Relaxed structures from a DFT study of these cases:
- bis(diethylamino)silane adsorbed on a full inhibitor layer of aniline (bound by aniline → C6H6N* + ½ H2; 2.7 per nm²) on bare W(110)
- the reaction SiH2(NEt2)2 → SiH(NEt2)2* + H* (SiH2(NEt2)2 = bis(diethylamino)silane) at a full inhibitor layer of aniline (bound by aniline → C6H6N* + ½ H2; 2.7 per nm²) on bare W(110)
- the reaction [C6H5N]H* + SiH2(NEt2)2 → [C6H5N]SiH2(NEt2)* + HNEt2 (SiH2(NEt2)2 = bis(diethylamino)silane) at a full inhibitor layer of aniline (bound by aniline → C6H6N* + ½ H2; 2.7 per nm²) on bare W(110)
- the reaction SiH2(NEt2)2 → SiH2(NEt2)* + NEt2* (SiH2(NEt2)2 = bis(diethylamino)silane) at a full inhibitor layer of aniline (bound by aniline → C6H6N* + ½ H2; 2.7 per nm²) on bare W(110)
- bis(diethylamino)silane adsorbed on a full inhibitor layer of aniline (bound by aniline → C6H6N* + ½ H2; 2.7 per nm²), less one molecule per cell, on bare W(110)
- the reaction SiH2(NEt2)2 → SiH(NEt2)2* + H* (SiH2(NEt2)2 = bis(diethylamino)silane) at a full inhibitor layer of aniline (bound by aniline → C6H6N* + ½ H2; 2.7 per nm²), less one molecule per cell, on bare W(110)

They can include metastable forms and reference structures, such as a clean host or a free molecule. Learned potentials proposed many of the starting structures, and made any amorphous part.

A slab (C32H46N6SiW84), relaxed in r2SCAN+rVV10 with the first 42 atoms held:
169
Lattice="12.9382 0 0 -5.9863 11.47 0 0 0 30" pbc="T T F"
W 3.862 0.273 6
W 11.586 0.819 6
W 6.373 1.365 6
W 1.159 1.912 6
W 8.883 2.458 6
W 3.669 3.004 6
W -1.545 3.55 6
W 6.179 4.096 6
W 0.965 4.643 6
W 8.69 5.189 6
W 3.476 5.735 6
W -1.738 6.281 6
W 5.986 6.827 6
W 0.772 7.374 6
W 8.497 7.92 6
W 3.283 8.466 6
W -1.931 9.012 6
W 5.793 9.558 6
W 0.579 10.104 6
W -4.635 10.651 6
W 3.09 11.197 6
W 0 0 8.235
W 7.724 0.546 8.235
W 2.51 1.092 8.235
W 10.235 1.639 8.235
W 5.021 2.185 8.235
W -0.193 2.731 8.235
W 7.531 3.277 8.235
W 2.317 3.823 8.235
W 10.042 4.37 8.235
W 4.828 4.916 8.235
W -0.386 5.462 8.235
W 7.338 6.008 8.235
W 2.124 6.554 8.235
W -3.09 7.101 8.235
W 4.635 7.647 8.235
W -0.579 8.193 8.235
W 7.145 8.739 8.235
W 1.931 9.285 8.235
W -3.283 9.832 8.235
W 4.441 10.378 8.235
W -0.772 10.924 8.235
W 0.749 7.391 10.411
W 3.279 8.455 10.425
W 0.583 10.111 10.423
W 3.102 11.183 10.432
W 3.884 0.292 10.464
W 11.593 0.846 10.456
W 6.364 1.365 10.495
W 1.165 1.92 10.534
W 8.898 2.451 10.476
W 3.671 3.01 10.54
W -1.539 3.554 10.453
W 6.189 4.066 10.465
W 0.974 4.638 10.491
W 8.7 5.181 10.468
W 3.473 5.732 10.494
W -1.758 6.277 10.463
W 5.994 6.822 10.47
W 8.489 7.925 10.479
W -1.944 9.018 10.464
W 5.801 9.568 10.504
W -4.636 10.656 10.503
W 10.271 1.693 12.573
W -0.399 5.504 12.562
W 7.278 6.054 12.616
W 2.04 6.568 12.627
W 4.541 7.7 12.643
W -0.634 8.186 12.597
W 1.907 9.247 12.601
W -3.309 9.78 12.612
W 4.398 10.442 12.585
W 7.813 0.516 12.698
W 2.626 1.049 12.697
W -0.137 2.769 12.709
W 7.585 3.267 12.66
W 10.027 4.396 12.697
W 4.917 4.848 12.73
W -3.072 7.123 12.669
W -0.732 10.886 12.662
W 7.067 8.714 12.77
W 6.794 11.463 12.821
W 5.131 2.135 12.878
W 2.324 3.925 12.855
N 2.625 5.671 14.4
N 9.848 5.737 14.447
N 1.122 3.15 14.473
H 7.877 3.407 14.524
C 3.958 6.218 14.501
C -0.031 9.445 14.548
C -5.211 10.424 14.647
C -3.837 11.022 14.566
C 1.09 1.756 14.705
C 6.36 5.73 14.676
C 6.699 7.177 14.698
C 2.26 10.353 14.702
C 7.703 0.234 14.835
C 6.257 0.414 14.761
C 2.309 0.993 14.824
C 4.981 5.25 14.834
C 4.209 7.604 14.82
C 5.557 8.087 14.786
C 1.401 9.2 14.759
C -0.616 10.756 14.818
H -0.647 4.856 14.875
H 8.919 5.668 14.852
H -0.677 8.601 14.86
C -0.202 1.183 14.953
N 5.731 1.698 14.969
H 7.734 9.408 15.041
H -3.085 10.388 15.045
H 3.28 10.249 15.084
C 6.602 11.249 15.053
H 11.925 1.841 15.244
H 0.782 3.701 15.258
H 7.078 5.162 15.256
H 2.103 5.657 15.271
H 3.445 8.208 15.279
H 5.705 9.033 15.283
H 3.117 1.361 15.446
H 7.532 7.398 15.364
H 1.658 8.336 15.361
H -1.508 10.864 15.417
H 8.242 0.881 15.502
C -2.215 6.162 15.476
H 5.724 10.838 15.532
H 9.659 2.227 15.565
Si 6.863 2.841 15.602
H 4.705 4.542 15.602
C -0.915 5.661 15.571
H 6.033 3.795 16.322
C -2.638 7.097 16.429
H -3.645 7.498 16.366
C 9.477 2.358 16.641
H 2.939 3.369 16.571
C -0.071 6.072 16.6
H 0.913 5.629 16.715
N 8.054 2.611 16.839
H 4.633 1.678 16.884
H 10.059 3.248 16.921
H 9.481 0.237 17.127
H 11.071 1.017 17.244
C 10.001 1.152 17.419
C -1.785 7.525 17.435
C -0.492 7.016 17.528
C 2.822 3.33 17.659
H 7.504 5.225 17.659
H -0.307 11.348 17.673
H 2.342 1.228 17.751
H -2.017 10.92 17.783
N 4.448 1.524 17.875
H 1.804 3.647 17.903
H 3.524 4.042 18.099
C 4.746 0.132 18.185
C 3.086 1.928 18.18
C 7.714 3.133 18.17
H 9.137 4.791 18.178
H -2.131 8.261 18.153
H 6.646 2.981 18.337
H 0.171 7.339 18.321
C 8.075 4.604 18.354
H 9.864 1.283 18.493
H 8.223 2.527 18.928
H 2.943 1.908 19.265
H 7.844 4.935 19.37
C -1.085 11.357 19.677
H -0.798 10.321 19.867
H 5.672 0.541 20.089
H 3.972 0.075 20.217

A slab (C28H35N5SiW84), relaxed in r2SCAN+rVV10 with the first 42 atoms held:
153
Lattice="12.9382 0 0 -5.9863 11.47 0 0 0 30" pbc="T T F"
W 3.862 0.273 6
W 11.586 0.819 6
W 6.373 1.365 6
W 1.159 1.912 6
W 8.883 2.458 6
W 3.669 3.004 6
W -1.545 3.55 6
W 6.179 4.096 6
W 0.965 4.643 6
W 8.69 5.189 6
W 3.476 5.735 6
W -1.738 6.281 6
W 5.986 6.827 6
W 0.772 7.374 6
W 8.497 7.92 6
W 3.283 8.466 6
W -1.931 9.012 6
W 5.793 9.558 6
W 0.579 10.104 6
W -4.635 10.651 6
W 3.09 11.197 6
W 0 0 8.235
W 7.724 0.546 8.235
W 2.51 1.092 8.235
W 10.235 1.639 8.235
W 5.021 2.185 8.235
W -0.193 2.731 8.235
W 7.531 3.277 8.235
W 2.317 3.823 8.235
W 10.042 4.37 8.235
W 4.828 4.916 8.235
W -0.386 5.462 8.235
W 7.338 6.008 8.235
W 2.124 6.554 8.235
W -3.09 7.101 8.235
W 4.635 7.647 8.235
W -0.579 8.193 8.235
W 7.145 8.739 8.235
W 1.931 9.285 8.235
W -3.283 9.832 8.235
W 4.441 10.378 8.235
W -0.772 10.924 8.235
W -1.54 3.551 10.45
W 0.751 7.393 10.411
W 3.279 8.454 10.427
W 0.584 10.112 10.422
W 3.102 11.182 10.432
W 3.884 0.293 10.465
W 11.594 0.845 10.456
W 6.362 1.365 10.497
W 1.166 1.92 10.535
W 8.897 2.45 10.476
W 3.67 3.011 10.542
W 6.188 4.065 10.464
W 0.974 4.64 10.49
W 8.699 5.182 10.468
W 3.474 5.734 10.494
W -1.757 6.275 10.462
W 5.993 6.823 10.471
W 8.489 7.926 10.479
W -1.945 9.019 10.463
W 5.801 9.568 10.504
W -4.635 10.657 10.504
W 10.274 1.693 12.572
W -0.399 5.499 12.554
W 7.276 6.054 12.613
W 2.037 6.567 12.635
W 4.541 7.7 12.647
W -0.637 8.179 12.592
W 1.909 9.249 12.608
W -3.308 9.78 12.615
W 4.401 10.442 12.586
W 7.817 0.517 12.699
W 2.63 1.049 12.704
W -0.135 2.771 12.707
W 7.585 3.269 12.658
W 10.025 4.396 12.694
W 4.916 4.851 12.731
W -3.07 7.122 12.675
W -0.73 10.886 12.665
W 7.069 8.711 12.77
W 6.797 11.461 12.822
W 5.131 2.135 12.881
W 2.322 3.928 12.857
N 2.607 5.687 14.419
N 9.844 5.75 14.439
N 1.134 3.151 14.468
H 7.874 3.405 14.521
C 3.945 6.221 14.515
C 0.004 9.446 14.524
C -3.818 11.027 14.575
C 1.105 1.756 14.701
C 6.344 5.714 14.666
C 6.702 7.159 14.699
C -5.19 10.425 14.651
C 2.283 10.365 14.697
C 7.713 0.241 14.835
C 6.266 0.414 14.752
C 2.326 0.998 14.837
C 4.961 5.243 14.836
H 8.917 5.683 14.849
C 4.214 7.606 14.827
C 5.567 8.077 14.789
H -0.634 8.587 14.821
C 1.432 9.205 14.76
C -0.6 10.747 14.814
C -0.189 1.181 14.946
N 5.738 1.693 14.966
H 7.75 9.408 15.043
H -3.061 10.397 15.05
H -0.914 4.471 15.124
H 3.305 10.268 15.076
C 6.619 11.247 15.052
H 11.939 1.836 15.245
H 0.805 3.713 15.247
H 7.064 5.135 15.23
H 2.072 5.695 15.285
H 3.458 8.221 15.284
H 5.722 9.023 15.287
H 7.535 7.365 15.373
H 1.682 8.351 15.379
H -1.472 10.84 15.448
H 8.24 0.886 15.513
H 3.129 1.374 15.465
H 9.66 2.204 15.535
C -2.196 6.115 15.483
H 5.746 10.834 15.535
Si 6.86 2.837 15.6
H 4.685 4.525 15.594
C -1.048 5.364 15.731
H -3.351 7.816 16.101
H 6.036 3.787 16.335
C -2.462 7.222 16.295
C 9.491 2.347 16.612
N 8.076 2.635 16.826
C -0.17 5.727 16.751
H 10.093 3.228 16.877
H 0.701 5.113 16.966
H 9.473 0.228 17.11
H 11.069 0.995 17.23
C -1.581 7.587 17.303
C 10 1.14 17.398
H 7.626 5.301 17.546
C -0.423 6.847 17.532
H -1.794 8.46 17.91
H 9.263 4.839 18.027
C 7.796 3.226 18.14
C 8.203 4.693 18.248
H 6.729 3.127 18.349
H 0.263 7.133 18.32
H 9.859 1.279 18.471
H 8.307 2.641 18.911
H 8.02 5.074 19.255

A slab (C26H40N5SiW84), relaxed in r2SCAN+rVV10 with the first 42 atoms held:
156
Lattice="12.9382 0 0 -5.9863 11.47 0 0 0 27.5" pbc="T T F"
W 3.862 0.273 6
W 11.586 0.819 6
W 6.373 1.365 6
W 1.159 1.912 6
W 8.883 2.458 6
W 3.669 3.004 6
W -1.545 3.55 6
W 6.179 4.096 6
W 0.965 4.643 6
W 8.69 5.189 6
W 3.476 5.735 6
W -1.738 6.281 6
W 5.986 6.827 6
W 0.772 7.374 6
W 8.497 7.92 6
W 3.283 8.466 6
W -1.931 9.012 6
W 5.793 9.558 6
W 0.579 10.104 6
W -4.635 10.651 6
W 3.09 11.197 6
W 0 0 8.235
W 7.724 0.546 8.235
W 2.51 1.092 8.235
W 10.235 1.639 8.235
W 5.021 2.185 8.235
W -0.193 2.731 8.235
W 7.531 3.277 8.235
W 2.317 3.823 8.235
W 10.042 4.37 8.235
W 4.828 4.916 8.235
W -0.386 5.462 8.235
W 7.338 6.008 8.235
W 2.124 6.554 8.235
W -3.09 7.101 8.235
W 4.635 7.647 8.235
W -0.579 8.193 8.235
W 7.145 8.739 8.235
W 1.931 9.285 8.235
W -3.283 9.832 8.235
W 4.441 10.378 8.235
W -0.772 10.924 8.235
W 3.874 0.274 10.434
W 0.747 7.389 10.449
W 3.284 8.454 10.436
W 0.588 10.107 10.425
W 3.117 11.173 10.418
W 11.599 0.837 10.46
W 6.359 1.365 10.46
W 1.152 1.922 10.523
W 8.896 2.47 10.491
W 3.645 3.012 10.48
W -1.541 3.572 10.485
W 6.207 4.082 10.467
W 0.969 4.644 10.491
W 8.701 5.183 10.492
W 3.462 5.745 10.475
W -1.761 6.28 10.472
W 5.995 6.814 10.468
W 8.478 7.915 10.477
W -1.929 9.016 10.476
W 5.804 9.548 10.508
W -4.628 10.651 10.496
W 7.856 0.537 12.597
W 10.287 1.676 12.601
W 2.064 6.581 12.64
W -0.604 8.254 12.645
W -3.276 9.825 12.629
W 4.415 10.425 12.58
W 2.644 1.057 12.697
W 5.034 2.168 12.654
W -0.166 2.752 12.688
W 7.514 3.264 12.713
W 4.839 4.875 12.651
W -0.426 5.523 12.655
W 7.298 5.996 12.696
W -3.094 7.13 12.699
W 4.59 7.649 12.688
W 7.105 8.706 12.695
W 1.918 9.257 12.658
W -0.693 10.937 12.684
W 2.28 3.911 12.816
W 9.999 4.297 12.776
W 6.841 11.454 12.806
N 6.196 2.124 14.397
N 1.129 3.041 14.42
N 2.544 5.599 14.41
C 6.543 0.717 14.532
H -0.348 5.43 14.508
H -3.297 7.032 14.504
C 1.195 1.638 14.646
C 3.902 6.041 14.583
C 0.128 9.76 14.643
C -4.944 10.282 14.643
C 2.462 10.583 14.642
C -3.609 10.979 14.58
C 7.962 0.49 14.741
Si -1.862 6.138 14.705
C 2.456 0.966 14.829
C 4.846 4.972 14.81
C 6.25 5.347 14.782
C 5.647 7.766 14.846
C 1.56 9.469 14.801
C -0.414 11.122 14.811
C 6.68 6.729 14.853
C 4.258 7.414 14.88
C -0.04 0.978 14.954
H -0.501 8.949 15.016
H 8.033 9.264 15.038
H 3.496 10.443 14.992
H -2.802 10.434 15.064
C 6.84 11.051 15.055
H 0.875 3.602 15.232
H 6.901 4.616 15.226
H 1.966 5.602 15.249
H 8.495 1.219 15.325
H 12.07 1.571 15.261
H 10.224 1.73 15.341
H 5.947 2.592 15.269
N 10.283 4.571 15.262
H 3.534 8.085 15.317
H 5.901 8.702 15.325
H -0.944 3.426 15.408
H 4.514 4.124 15.404
H 3.191 1.376 15.515
H 7.545 6.964 15.462
H 1.828 8.657 15.461
H 5.983 10.58 15.516
H -1.239 11.314 15.49
H 8.541 5.602 15.567
H -2.528 8.698 15.584
H 8.398 3.874 15.794
C -1.84 3.593 15.996
C 9.027 4.745 16.004
N -1.482 7.038 16.172
C 10.398 2.275 16.276
C -2.132 8.294 16.517
H 1.346 7.216 16.568
H 9.437 2.406 16.767
H 11.01 1.652 16.93
H -0.305 5.495 16.912
H -1.386 9.016 16.873
H -1.537 4.015 16.96
C -0.594 6.508 17.197
H 8.833 7.644 17.17
C 0.688 7.298 17.434
C 9.119 4.933 17.518
C -3.27 8.245 17.533
H 0.502 8.358 17.613
H -3.636 9.262 17.703
H 9.857 5.682 17.787
H 8.147 5.276 17.881
H 9.361 4.012 18.049
H -1.13 6.408 18.154
H 1.22 6.9 18.302
H -2.956 7.843 18.498

A slab (C26H40N5SiW84), relaxed in r2SCAN+rVV10 with the first 42 atoms held:
156
Lattice="12.9382 0 0 -5.9863 11.47 0 0 0 27.5" pbc="T T F"
W 3.862 0.273 6
W 11.586 0.819 6
W 6.373 1.365 6
W 1.159 1.912 6
W 8.883 2.458 6
W 3.669 3.004 6
W -1.545 3.55 6
W 6.179 4.096 6
W 0.965 4.643 6
W 8.69 5.189 6
W 3.476 5.735 6
W -1.738 6.281 6
W 5.986 6.827 6
W 0.772 7.374 6
W 8.497 7.92 6
W 3.283 8.466 6
W -1.931 9.012 6
W 5.793 9.558 6
W 0.579 10.104 6
W -4.635 10.651 6
W 3.09 11.197 6
W 0 0 8.235
W 7.724 0.546 8.235
W 2.51 1.092 8.235
W 10.235 1.639 8.235
W 5.021 2.185 8.235
W -0.193 2.731 8.235
W 7.531 3.277 8.235
W 2.317 3.823 8.235
W 10.042 4.37 8.235
W 4.828 4.916 8.235
W -0.386 5.462 8.235
W 7.338 6.008 8.235
W 2.124 6.554 8.235
W -3.09 7.101 8.235
W 4.635 7.647 8.235
W -0.579 8.193 8.235
W 7.145 8.739 8.235
W 1.931 9.285 8.235
W -3.283 9.832 8.235
W 4.441 10.378 8.235
W -0.772 10.924 8.235
W 3.872 0.27 10.44
W 8.675 5.182 10.45
W 0.756 7.396 10.44
W 3.286 8.449 10.443
W 0.594 10.104 10.431
W 3.131 11.183 10.439
W 11.595 0.833 10.477
W 6.361 1.366 10.461
W 1.15 1.918 10.52
W 8.89 2.467 10.503
W 3.638 3.013 10.48
W -1.564 3.545 10.464
W 6.203 4.079 10.467
W 0.96 4.646 10.489
W 3.46 5.744 10.483
W -1.758 6.281 10.475
W 5.992 6.813 10.465
W 8.495 7.916 10.476
W -1.919 9.029 10.463
W 5.806 9.549 10.512
W -4.63 10.656 10.493
W 7.851 0.52 12.599
W 4.858 4.851 12.635
W -0.432 5.535 12.589
W -3.074 7.163 12.617
W -0.62 8.236 12.639
W -3.287 9.805 12.64
W 4.419 10.402 12.593
W 2.644 1.049 12.699
W 10.277 1.692 12.735
W 5.025 2.149 12.654
W -0.181 2.778 12.654
W 7.488 3.235 12.727
W 9.995 4.352 12.735
W 7.321 6.018 12.695
W 2.064 6.56 12.66
W 4.627 7.623 12.719
W 7.105 8.739 12.686
W 1.937 9.234 12.655
W -0.689 10.923 12.686
W 12.843 0.022 12.81
W 2.269 3.898 12.837
H 9.065 5.779 13.697
N 6.212 2.071 14.38
N 1.069 2.986 14.402
N 2.626 5.568 14.418
C 6.541 0.663 14.53
C 1.139 1.581 14.621
C 4.005 5.968 14.579
C -4.929 10.247 14.64
C -3.596 10.946 14.607
C 7.95 0.403 14.743
H 10.37 1.83 14.715
C 0.053 9.72 14.675
C 2.413 10.489 14.71
C 2.431 0.943 14.822
C 4.923 4.864 14.794
C 6.344 5.188 14.76
H -0.945 5.559 14.785
C 5.813 7.623 14.845
C 1.485 9.395 14.827
C -0.439 11.1 14.819
C 6.812 6.544 14.876
C 4.398 7.333 14.893
C -0.066 0.909 15.014
H 8.057 9.225 15.017
Si 10.213 3.419 15.086
H 0.531 3.462 15.127
H 7.013 4.42 15.126
H -0.628 8.952 15.067
H 3.438 10.327 15.067
H -2.812 10.402 15.134
C 6.846 10.986 15.081
H 8.52 1.16 15.244
H 12.038 1.495 15.349
H 6.048 2.562 15.259
H 2.092 5.532 15.283
H 6.1 8.543 15.338
H 4.562 4.012 15.364
H 3.71 8.004 15.392
H 1.746 8.534 15.434
H 3.118 1.38 15.542
H 7.707 6.725 15.462
H 5.997 10.481 15.522
H -1.276 11.336 15.465
C -0.727 5.246 15.827
H 0.364 5.265 15.949
N -1.238 3.897 15.99
H 8.589 5.138 16.338
N 9.057 3.123 16.422
H -2.395 6.44 16.519
H -0.837 7.282 16.517
C -1.326 6.325 16.717
H 9.594 1.147 16.836
H 7.059 1.258 16.99
H 1.161 2.833 17.045
C 8.423 4.299 17.02
H 7.334 4.159 17.063
C 9.089 1.98 17.335
H 11.664 2.267 17.279
C -0.96 3.312 17.308
C 0.502 3.351 17.745
C 7.714 1.526 17.819
H -1.188 6.098 17.777
H 0.871 4.37 17.874
H -1.562 3.78 18.096
H 9.695 2.201 18.225
H 7.221 2.299 18.411
C 8.865 4.727 18.418
H 7.823 0.645 18.457
H 9.917 4.999 18.459
H 0.592 2.851 18.712
H 8.284 5.604 18.712
H 8.684 3.951 19.165

A slab (C26H40N5SiW84), relaxed in r2SCAN+rVV10 with the first 42 atoms held:
156
Lattice="12.9382 0 0 -5.9863 11.47 0 0 0 27.5" pbc="T T F"
W 3.862 0.273 6
W 11.586 0.819 6
W 6.373 1.365 6
W 1.159 1.912 6
W 8.883 2.458 6
W 3.669 3.004 6
W -1.545 3.55 6
W 6.179 4.096 6
W 0.965 4.643 6
W 8.69 5.189 6
W 3.476 5.735 6
W -1.738 6.281 6
W 5.986 6.827 6
W 0.772 7.374 6
W 8.497 7.92 6
W 3.283 8.466 6
W -1.931 9.012 6
W 5.793 9.558 6
W 0.579 10.104 6
W -4.635 10.651 6
W 3.09 11.197 6
W 0 0 8.235
W 7.724 0.546 8.235
W 2.51 1.092 8.235
W 10.235 1.639 8.235
W 5.021 2.185 8.235
W -0.193 2.731 8.235
W 7.531 3.277 8.235
W 2.317 3.823 8.235
W 10.042 4.37 8.235
W 4.828 4.916 8.235
W -0.386 5.462 8.235
W 7.338 6.008 8.235
W 2.124 6.554 8.235
W -3.09 7.101 8.235
W 4.635 7.647 8.235
W -0.579 8.193 8.235
W 7.145 8.739 8.235
W 1.931 9.285 8.235
W -3.283 9.832 8.235
W 4.441 10.378 8.235
W -0.772 10.924 8.235
W 3.875 0.275 10.435
W 0.747 7.39 10.448
W 3.284 8.453 10.436
W 0.589 10.107 10.425
W 3.117 11.173 10.419
W 11.599 0.838 10.46
W 6.36 1.365 10.461
W 1.153 1.923 10.524
W 8.896 2.469 10.492
W 3.645 3.012 10.481
W -1.541 3.571 10.486
W 6.207 4.082 10.468
W 0.969 4.644 10.491
W 8.7 5.183 10.492
W 3.462 5.745 10.475
W -1.761 6.28 10.47
W 5.995 6.813 10.468
W 8.477 7.915 10.476
W -1.929 9.016 10.476
W 5.804 9.548 10.507
W -4.627 10.653 10.495
W 7.857 0.533 12.602
W 10.286 1.673 12.603
W 2.065 6.58 12.637
W -0.608 8.256 12.645
W -3.278 9.827 12.628
W 4.416 10.422 12.58
W 2.646 1.059 12.697
W 5.036 2.167 12.655
W -0.165 2.752 12.69
W 7.517 3.263 12.714
W 4.838 4.874 12.651
W -0.428 5.526 12.654
W 7.298 5.995 12.702
W -3.099 7.131 12.693
W 4.594 7.647 12.69
W 7.104 8.712 12.688
W 1.92 9.254 12.655
W -0.69 10.937 12.686
W 2.279 3.914 12.82
W 10.003 4.296 12.777
W 6.842 11.457 12.803
N 6.214 2.115 14.395
N 1.132 3.044 14.423
N 2.54 5.614 14.417
C 6.559 0.707 14.536
H -0.354 5.451 14.509
H -3.322 7.015 14.492
C 1.197 1.64 14.647
C 3.902 6.043 14.586
C 0.119 9.751 14.644
C -4.94 10.285 14.643
C -3.606 10.98 14.581
Si -1.872 6.154 14.699
C 2.461 10.552 14.657
C 7.976 0.467 14.751
C 2.457 0.968 14.829
C 4.834 4.966 14.814
C 6.24 5.325 14.798
C 5.665 7.75 14.842
C 1.548 9.444 14.804
C -0.409 11.12 14.81
C -0.04 0.98 14.95
C 6.686 6.7 14.864
C 4.27 7.415 14.879
H -0.522 8.948 15.015
H 8.036 9.267 15.039
H 3.493 10.401 15.005
H -2.798 10.436 15.064
C 6.841 11.052 15.051
H 0.883 3.604 15.236
H 6.884 4.583 15.236
H 8.52 1.189 15.337
H 12.068 1.573 15.253
H 5.972 2.586 15.268
N 10.29 4.578 15.252
H 1.959 5.644 15.253
H 3.556 8.089 15.327
H 5.93 8.684 15.319
H 10.243 1.755 15.418
H -0.926 3.449 15.394
H 4.49 4.115 15.397
H 1.809 8.6 15.43
H 3.193 1.379 15.514
H 8.518 5.554 15.517
H 7.549 6.93 15.476
H 5.985 10.58 15.511
H -1.232 11.32 15.49
H -2.665 8.65 15.582
H 8.424 3.829 15.778
C -1.806 3.633 16.002
C 9.024 4.723 15.979
N -1.496 7.073 16.16
C 10.45 2.316 16.335
C -2.192 8.306 16.503
H 0.05 5.804 16.692
H -1.462 9.076 16.78
H 9.506 2.444 16.86
H -1.475 4.095 16.939
H 11.093 1.709 16.975
H 0.835 8.205 17.114
C -0.586 6.556 17.174
H 8.825 7.65 17.3
C 9.093 4.949 17.488
C -3.254 8.253 17.597
H 9.795 5.736 17.744
H 8.104 5.26 17.835
C 0.305 7.595 17.845
H -3.608 9.269 17.794
H 9.369 4.055 18.046
H -1.128 6.018 17.971
H 1.042 7.088 18.471
H -2.866 7.851 18.537
H -0.265 8.265 18.491

A slab (C26H40N5SiW84), relaxed in r2SCAN+rVV10 with the first 42 atoms held:
156
Lattice="12.9382 0 0 -5.9863 11.47 0 0 0 27.5" pbc="T T F"
W 3.862 0.273 6
W 11.586 0.819 6
W 6.373 1.365 6
W 1.159 1.912 6
W 8.883 2.458 6
W 3.669 3.004 6
W -1.545 3.55 6
W 6.179 4.096 6
W 0.965 4.643 6
W 8.69 5.189 6
W 3.476 5.735 6
W -1.738 6.281 6
W 5.986 6.827 6
W 0.772 7.374 6
W 8.497 7.92 6
W 3.283 8.466 6
W -1.931 9.012 6
W 5.793 9.558 6
W 0.579 10.104 6
W -4.635 10.651 6
W 3.09 11.197 6
W 0 0 8.235
W 7.724 0.546 8.235
W 2.51 1.092 8.235
W 10.235 1.639 8.235
W 5.021 2.185 8.235
W -0.193 2.731 8.235
W 7.531 3.277 8.235
W 2.317 3.823 8.235
W 10.042 4.37 8.235
W 4.828 4.916 8.235
W -0.386 5.462 8.235
W 7.338 6.008 8.235
W 2.124 6.554 8.235
W -3.09 7.101 8.235
W 4.635 7.647 8.235
W -0.579 8.193 8.235
W 7.145 8.739 8.235
W 1.931 9.285 8.235
W -3.283 9.832 8.235
W 4.441 10.378 8.235
W -0.772 10.924 8.235
W 3.874 0.273 10.435
W 0.745 7.389 10.444
W 3.283 8.454 10.436
W 0.589 10.11 10.423
W 3.116 11.174 10.417
W 11.597 0.84 10.46
W 6.359 1.365 10.461
W 1.152 1.919 10.524
W 8.896 2.473 10.496
W 3.644 3.01 10.478
W -1.543 3.57 10.487
W 6.207 4.083 10.47
W 0.97 4.641 10.486
W 8.704 5.186 10.499
W 3.463 5.745 10.473
W -1.761 6.276 10.468
W 5.998 6.81 10.464
W 8.478 7.92 10.477
W -1.931 9.018 10.477
W 5.801 9.55 10.507
W -4.63 10.654 10.495
W 7.853 0.536 12.599
W 10.284 1.68 12.598
W 4.84 4.87 12.647
W -0.431 5.52 12.64
W 2.059 6.575 12.635
W -0.575 8.243 12.624
W -3.253 9.809 12.641
W 4.41 10.427 12.58
W 2.637 1.043 12.699
W 5.027 2.163 12.653
W -0.163 2.753 12.687
W 7.505 3.266 12.716
W 7.315 5.996 12.711
W -3.097 7.112 12.732
W 4.592 7.642 12.692
W 7.064 8.709 12.677
W 1.922 9.256 12.663
W -0.691 10.928 12.688
W 2.29 3.913 12.811
W 9.996 4.309 12.798
W 6.837 11.441 12.805
H -3.33 8.425 13.948
N 6.182 2.115 14.398
N 1.129 3.079 14.419
N 2.567 5.595 14.398
C 6.536 0.711 14.533
H -0.402 5.474 14.511
C 1.176 1.678 14.649
C 3.927 6.039 14.574
C 2.465 10.589 14.637
C -3.658 10.998 14.597
C 7.957 0.494 14.742
Si -1.935 6.117 14.726
C 0.134 9.749 14.654
C -5.006 10.333 14.672
C 2.424 0.989 14.829
C 4.87 4.973 14.812
C 6.274 5.349 14.806
C 5.67 7.766 14.834
C 1.57 9.468 14.808
C -0.414 11.11 14.814
C -0.075 1.035 14.923
C 6.702 6.727 14.87
C 4.276 7.416 14.872
H -0.493 8.936 15.029
H 7.953 9.309 15.045
H 3.498 10.455 14.989
H -2.868 10.465 15.119
C 6.786 11.11 15.061
H 12.033 1.643 15.192
H 0.861 3.648 15.219
H 6.922 4.615 15.247
H 1.999 5.572 15.243
H 8.483 1.224 15.332
H 5.937 2.585 15.271
N 10.291 4.524 15.317
H 3.557 8.078 15.331
H 5.918 8.708 15.306
H 10.214 1.708 15.397
H 4.533 4.122 15.398
H 3.168 1.394 15.508
H -0.918 3.419 15.527
H 7.571 6.969 15.468
H 1.85 8.667 15.475
H 5.915 10.655 15.513
H -1.249 11.297 15.483
H 8.556 5.567 15.574
H -2.54 8.741 15.621
H 8.391 3.838 15.821
C 9.022 4.708 16.033
C -1.842 3.563 16.076
N -1.566 7.029 16.193
C 10.407 2.235 16.337
H 1.23 7.144 16.413
C -2.177 8.3 16.548
H 9.455 2.357 16.849
H -1.413 8.985 16.939
H 11.034 1.599 16.966
H -0.428 5.467 16.963
H -1.582 3.986 17.052
H 8.765 7.676 17.145
C -0.661 6.503 17.209
C 0.662 7.247 17.339
C 9.083 4.916 17.545
C -3.338 8.26 17.538
H 0.529 8.313 17.531
H -3.692 9.28 17.717
H 9.81 5.675 17.818
H 8.101 5.257 17.884
H 9.319 4.004 18.095
H -1.159 6.477 18.19
H 1.255 6.829 18.156
H -3.054 7.836 18.503
